Computed values

[r2SCAN+rVV10] Cu2AgPO4 [No. 2]: largest atomic moment = 0.71 μB, magnetisation = 0.00 T, size of the spin polarisation at Fermi level = 0.00 %, lead of parallel spins over the best other order = -6 meV per magnetic atom
[r2SCAN+rVV10] ScFe2SbS5 [No. 2]: largest atomic moment = 2.90 μB, magnetisation = 0.00 T
[r2SCAN] BaMnTaN3 [Fddd]: largest atomic moment = 3.89 μB, magnetisation = 0.00 T, lead of parallel spins over the best other order = -70 meV per magnetic atom
[r2SCAN] titanium iron tin antimonide (Ti4Fe8Sn3Sb) [No. 221]: largest atomic moment = 2.07 μB, magnetisation = 0.00 T, size of the spin polarisation at Fermi level = 0.00 %
[r2SCAN] SrSc2O2 [C2/m]: largest atomic moment = 0.24 μB, magnetisation = 0.00 T, size of the spin polarisation at Fermi level = 0.00 %, lead of parallel spins over the best other order = -11 meV per magnetic atom
[r2SCAN+rVV10] ZrTaV2Se6 [P-3c1] (remark: the magnetic order is undecided): largest atomic moment = 2.14 μB, magnetisation = 0.03 T, size of the spin polarisation at Fermi level = 61 %, lead of parallel spins over the best other order = -49 meV per magnetic atom
[r2SCAN] Cu2Be2O5 [Pca21]: largest atomic moment = 0.47 μB, magnetisation = 0.03 T, size of the spin polarisation at Fermi level = 3 %
[r2SCAN+U] copper cobalt oxide (Cu2Co3O4) [No. 29]: largest atomic moment = 2.46 μB, magnetisation = 0.00 T, lead of parallel spins over the best other order = -50 meV per magnetic atom
[r2SCAN] GeTcO4 [No. 13]: largest atomic moment = 1.58 μB, magnetisation = 0.00 T, lead of parallel spins over the best other order = -129 meV per magnetic atom
[r2SCAN] Ba2Sr2MnFeTaWO12 [R3]: largest atomic moment = 4.09 μB, magnetisation = 0.00 T, lead of parallel spins over the best other order = -37 meV per magnetic atom
[r2SCAN+U] calcium titanium oxide (CaTiO2) [No. 166]: largest atomic moment = 1.25 μB, magnetisation = 0.00 T, lead of parallel spins over the best other order = -143 meV per magnetic atom
[r2SCAN] HfV2Co [P21/m]: largest atomic moment = 1.31 μB, magnetisation = 0.00 T, size of the spin polarisation at Fermi level = 0.00 %